MS-B86bl run on ZnSiAsP [I2₁2₁2₁, #24] finished: energy of mixing from ZnSiP2 and ZnSiAs2 in the I-42d structure = 9.045 meV/atom